{"formula": "Ge6SSeTe4", "sg": "P3m1", "case": "Cl substituting for S, 1 in 4", "xc": "DFT (LDA)", "theoretical widest gap near the Fermi level [eV]": 0.376, "theoretical gap between filled and empty levels [eV]": 0.000}
{"formula": "Sc4AgZn", "sg": "P4/mmm", "xc": "HSEsol", "density of states within about 0.2 eV of the Fermi level [states/eV per atom]": 0.964}
{"formula": "V5Si(010)", "sg": "Cmmm, #65", "case": "18.3 Å thick film", "xc": "DFT-HSE06", "density of states within about 0.2 eV of the Fermi level [states/eV per atom]": 0.554}
{"formula": "ZnRhSb", "sg": "F-43m, #216", "case": "neutral vacancy on the Zn sublattice, 24-atom supercell, referenced to the pure elements", "xc": "SevenNet-0 (machine-learned potential)", "formation energy [eV]": 1.19}
{"formula": "chalcopyrite silver gallium sulfide", "lab value": "band gap 2.62 eV (298 K)", "xc": "DFT-HSE06", "theoretical widest gap near the Fermi level [eV]": 2.249, "theoretical gap between filled and empty levels [eV]": 2.249}
{"formula": "InPd2La3Mg3(10-10)", "sg": "P-62m, #189", "case": "13.0 Å thick film", "xc": "DFT-HSE06", "remark": "doubtful: it includes the strain energy of another functional's geometry", "surface energy [J/m²]": 0.99}
{"formula": "Al3PdSr(100)", "sg": "I4mm, #107", "case": "13.0 Å thick film", "xc": "HSEsol", "theoretical band gap [eV]": 0.00}
{"formula": "GaAgSc", "sg": "P31m, #157", "case": "neutral Sc-on-Ga antisite defect, 27-site supercell", "xc": "DFT-PBEsol", "density of states within about 0.4 eV of the Fermi level [states/eV per atom]": 0.570}
{"formula": "Al6GaP3As4", "sg": "Imm2, #44", "case": "neutral vacancy on the Al sublattice (site 1 of 6), 28-site supercell", "xc": "vdW-DF", "theoretical widest gap near the Fermi level [eV]": 1.018, "theoretical gap between filled and empty levels [eV]": 0.000}
{"formula": "PdW15", "sg": "Cmmm", "case": "middle pair", "xc": "DFT-HSE06", "remark": "doubtful: it includes the strain energy of another functional's geometry", "interaction energy of the pair (negative for attraction) [eV]": -0.135}
{"formula": "PdRh2(100)", "sg": "I4/mmm, #139", "case": "8.1 Å thick film", "xc": "DFT-r2SCAN", "surface energy [J/m²]": 2.28}
{"formula": "GeSi3C3Sn(010)", "sg": "Amm2, #38", "case": "13.8 Å thick film", "xc": "PET-OMat-S (machine-learned potential)", "surface energy [J/m²]": 1.25}
{"formula": "NiLi2O6I", "sg": "R3, #146", "case": "neutral vacancy on the Li sublattice (6-fold site), 40-site supercell", "xc": "HISS", "net spin moment of the cell [μB]": 3, "largest spin moment on one atom [μB]": 1.067}
{"formula": "VK2Cl3F(010)", "sg": "Immm, #71", "case": "4.9 Å thick film", "xc": "DFT-PBEsol", "remark": "not the ground state", "surface energy [J/m²]": 0.25}
{"formula": "Cu7Nb6(10-11)", "sg": "R-3m, #166", "case": "4.2 Å thick film", "xc": "HISS", "density of states within about 0.2 eV of the Fermi level [states/eV per atom]": 0.524}
{"formula": "Al2PdPtLa", "sg": "P4/nmm, #129", "xc": "PET-MAD-S 1.6 (machine-learned potential)", "elastic constant C44 [GPa]": 24.93, "Poisson's ratio (Hill average)": 0.410, "longitudinal speed of sound in a polycrystal [km/s]": 3.834, "transverse speed of sound in a polycrystal [km/s]": 1.498, "elastic Debye temperature [K]": 187.3}
{"formula": "OsLi2Cl6", "sg": "R-3, #148", "case": "sheet, 1-layer slab", "xc": "DFT (LDA)", "density of states within about 0.2 eV of the Fermi level [states/eV per atom]": 0.680, "spin polarisation near the Fermi level [%]": -99.23, "largest spin moment on one atom [μB]": 1.386}
{"formula": "K3H2F", "sg": "Immm", "case": "(100) surface, 7.7 Å film", "xc": "DFT-r2SCAN", "theoretical smallest direct gap [eV]": 3.508}
{"formula": "MoVUO6", "sg": "Cm, #8", "xc": "DFT-r2SCAN", "largest spin moment on one atom [μB]": 1.677}
{"formula": "Al3Ni2Pd(110)", "sg": "P4/mmm, #123", "case": "6.2 Å thick film", "xc": "DFT-PBEsol", "density of states within about 0.2 eV of the Fermi level [states/eV per atom]": 0.470}
{"formula": "SnKCsF6", "sg": "P3m1, #156", "xc": "DFT-PBEsol", "bulk modulus [GPa]": 24}
{"formula": "D022 vanadium trialuminide", "case": "Sn atom occupying an Al lattice site (site 2 of 2), sublattice concentration 1/27", "xc": "DFT-HSE06", "substitution energy [eV]": 1.26}
{"formula": "Ca3SiO5", "sg": "P63mc", "case": "neutral Ca vacancy, 36-atom cell, from the pure elements", "xc": "r2SCAN+D3(BJ)-ATM", "formation energy [eV]": 8.05}
{"formula": "AlPdPt6", "sg": "P4/mmm, #123", "case": "Ni atom occupying a Pd lattice site, sublattice concentration 1/4", "xc": "DFT-r2SCAN", "density of states within about 0.4 eV of the Fermi level [states/eV per atom]": 0.939}